Formula & Symmetry & Case & Method & Result \\
\hline
Ru2MnGa & Fm-3m & on the lattice of Co2MnGa & LDA & density of states within about 0.2 eV of the Fermi level 0.259 states/eV per atom; mean Fermi velocity 3.921 10⁵ m/s; spin polarisation near the Fermi level 43.20 %; largest spin moment on one atom 2.130 μB \\
PtSiS & Pca2$_1$ & at 10 GPa & SevenNet-0+D3(BJ) (machine-learned potential) & volume 15.2 Å³/atom \\